{"formula": "ordered AlSe0.5S0.5", "case": "nanosheet", "xc": "PBE", "in-plane ⟨Y_2D⟩ [N/m]": 73.75}
{"formula": "SnSiCS", "case": "nanosheet", "xc": "PBEsol", "in-plane ⟨Y_2D⟩ [N/m]": 64.56}
{"formula": "platinum disulphide", "case": "nanosheet", "xc": "rev-vdW-DF2", "in-plane ⟨Y_2D⟩ [N/m]": 83.76}
{"formula": "BAs", "case": "sheet", "xc": "RPBE", "in-plane ⟨Y_2D⟩ [N/m]": 113.9}
{"formula": "stannic sulfide", "case": "nanosheet", "xc": "PBE", "in-plane ⟨Y_2D⟩ [N/m]": 65.43}
{"formula": "GeSb2S4", "case": "sheet", "xc": "PBEsol", "in-plane ⟨Y_2D⟩ [N/m]": 92.86}
{"formula": "AlBSb2", "case": "nanosheet", "xc": "LDA", "in-plane ⟨Y_2D⟩ [N/m]": 60.93}
{"formula": "tungsten(IV) selenide", "case": "nanosheet", "xc": "PW91", "in-plane ⟨Y_2D⟩ [N/m]": 114.7}
{"formula": "molybdenum(IV) telluride", "case": "nanosheet", "xc": "PBE", "in-plane ⟨Y_2D⟩ [N/m]": 77.25}